Calculated properties

Task: estimate the DFT-PBEsol result for a neutral Ge-on-Si antisite (site 3 of 5) in Ge3Si5 (space group P3m1) (32-atom cell, Si-rich).
Answer: energy of formation -0.10 eV